Calculated properties

formula  symmetry  case  lab value  method  remark  result
InAlSb2  P3m1  (11-20) surface, 6.7 Å film  -  r²SCAN  -  electron affinity χ 4.43 eV
Hf1 Ta1 Te4  P-3m1  neutral vacant Ta site, 24-atom simulation cell  -  GGA-PBE  -  density of states within about 0.4 eV of the Fermi energy 0.452 states/eV per atom
rocksalt zirconium nitride  Fm-3m  (110) slab, 9.8-Å-thick slab  ZrN (Fm-3m): work function 3.9 eV  LDA+SOC  -  E_vac − EF 3.15 eV
CdTeMoO6  P-421m  sheet, 2 layers  bulk CdTeMoO6 (tetragonal, P-421m): band gap 3.59 eV  HSE06@PBE  -  calculated band gap 4.53 eV
Au2 In3 Sb1  R3m  Cd-for-In substitution (site 1 of 3), 1 out of 12  -  GGA-PBEsol  -  a 4.635 angstrom; average distance from the dopant site to its 10 nearest neighbors 3.102 angstrom; per-atom volume change ΔV/V0 -0.453 %
orthorhombic nickel germanide  Pnma  (100) slab, 8.0-Å-thick slab  -  GGA-PBEsol  -  density of states within about 0.2 eV of the Fermi energy 0.565 states/eV per atom
S3 Se1 Sn2  Cm  nanosheet, number of layers: 1  -  PBE+D3(BJ)  doubtful  electron affinity χ 5.14 eV
SiP (silicon phosphide)  -  nanosheet  -  revPBE  -  calculated largest gap near EF 1.921 eV; calculated HOMO-LUMO gap 1.921 eV
Al6 In2 S3 Se3 Te2  P3m1  -  -  DFT-LDA  -  cell volume per atom 25.2 Å^3/atom
Si (silicon)  -  (111) slab, hydrogen-terminated film, 9.5 Å thick  -  GGA-PBE  -  E_surf with the bulk solid and H2 molecules as reference states 0.091 J/m²
Cu1 O1 Rb1  I4/mmm  Mn-for-Cu substitution, 1 out of 12  -  GGA-PBEsol  -  a 9.454 angstrom; lattice parameter c 5.806 angstrom; average distance from the dopant site to its 2 nearest neighbors 1.850 angstrom; per-atom volume change ΔV/V0 0.980 %
AlB2-type molybdenum diboride  -  (11-20) slab, 13.6-Å-thick slab  -  GGA-PBEsol  -  E_vac − EF 5.32 eV